Computed values

ZnZrTe2 (Amm2)
functional: r2SCAN meta-GGA
elastic constant (C44): 47.6 GPa
elastic constant (C55): 42.1 GPa
elastic constant (C66): 68.7 GPa

Sc4CN (P2/m)
functional: r2SCAN meta-GGA
permittivity at 633 nm (ε1): 2.4
permittivity at 633 nm (ε2): 4.7

GaV4Te4Se4 (F-43m)
functional: HSE06 hybrid DFT
theoretical band gap: 0.68 eV

Y4GeSe3 (I4/mmm)
functional: r2SCAN meta-GGA
energy of formation: -1.88 eV per atom